First-principles data

Crystal  Space group  Theory  Result
LiMnPaSe4  Imma, No. 74  r2SCAN+rVV10  electron effective mass along the b axis 3.8 m₀; a-axis electron effective mass 11 m₀
wurtz-stannite Cu2FeSiS4  -  r2SCAN  a-axis electron effective mass 18 m₀; m_e* along c 20 m₀; electron effective mass along the b axis 36 m₀
tetragonal CsAgCl2  -  r2SCAN+rVV10  in-plane (ab) electron effective mass 0.35 m₀; m_e* along c 0.41 m₀
TlWAsO6  Ima2  r2SCAN  electron effective mass along the b axis 0.84 m₀; a-axis electron effective mass 1.7 m₀; m_e* along c 2.1 m₀
Rb2KAu3Sb2  R-3m, No. 166  r2SCAN+rVV10  in-plane (ab) electron effective mass 0.21 m₀; m_e* along c 3.0 m₀
KTlPb2Cl6  R3, No. 146  r2SCAN+rVV10  in-plane (ab) electron effective mass 1.7 m₀; m_e* along c 2.7 m₀
Cs2LiMnS4  Fddd  r2SCAN+rVV10  electron effective mass along the b axis 3.3 m₀; a-axis electron effective mass 4.5 m₀; m_e* along c 10 m₀
K2MnCl5  I4mm, No. 107  r2SCAN+U+rVV10  in-plane (ab) electron effective mass 2.6 m₀